First-principles data

| Crystal | Space group | Functional | Remark | Magnetic moment per atom [μ_B/atom] |
|---|---|---|---|---|
| NiSiO₃ (nickel metasilicate) | R3̄ | r2SCAN meta-GGA | - | 0.00 |
| half-Heusler HfPdSn | - | r2SCAN meta-GGA | - | 0.00 |
| CsTh₂As₃ | P6₃/mmc | r²SCAN+rVV10 | - | 0.00 |
| Ni4SnGe | P21/m | r2SCAN meta-GGA | - | 0.00 |
| MnZn₆In₁₆PbSn₈Sb₃₂ | P4̄2m | r²SCAN+rVV10 | the magnetic order is undecided | 0.08 |
| GeSb4S7 | C2/m | vdW-DF-cx | - | 0.00 |
| CsCuMo₃O₁₀ | Pna2₁ | r²SCAN+U | - | 0.00 |
| Sr12Ga8Al6O32Te | I-4 | r2SCAN meta-GGA | - | 0.00 |
| CsNaSe | P4/nmm | r²SCAN+rVV10 | - | 0.00 |
| Bi₅As₁₁O₂₃ | P1 | r2SCAN meta-GGA | - | 0.00 |
| Ca₂₃PtSb₈(BO₃)₈ | P6̄m2 | r²SCANh | - | 0.00 |
| LiMg2Al2PTe4 | Cc | r2SCAN meta-GGA | - | 0.00 |
| Ca₂CuO₂Br₂ | P4/mnc | r²SCAN+U+rVV10 | - | 0.00 |
| LaNbMoAl₄ | I4̄m2 | r2SCAN meta-GGA | - | 0.00 |
| Zn₄PSeSCl | Pc | HSE06 hybrid DFT | - | 0.00 |
| MgZrF₆ (magnesium hexafluorozirconate) | P312 | r2SCAN meta-GGA | - | 0.00 |